Calculations on CB electrons in lutetium bismuth oxide (Lu3BiO3) (C2/m, #12) with r2SCAN + spin-orbit coupling (remark: The undoped crystal's own electrons and holes change the coefficient by 10 μV/K or more up to 10¹⁹ per cm³ at 300 K, up to 10²⁰ at 600 K and up to 10²¹ at 900 K, and the second set's often at heavier doping and lower temperature too. Those values, of which some even have their sign reversed, hang on the gap, and on giving electrons and holes the same relaxation time. r2SCAN usually makes a gap too narrow. HSE06 gives these bands a gap of 0.48 eV) yield a Seebeck coefficient at 600 K (doping 1e+18 per cm³) of 270 μV/K, a Seebeck coefficient at 600 K (doping 1e+19 per cm³) of 257 μV/K, a Seebeck coefficient at 600 K (doping 1e+20 per cm³) of -74 μV/K and a Seebeck coefficient at 600 K (doping 1e+21 per cm³) of -143 μV/K.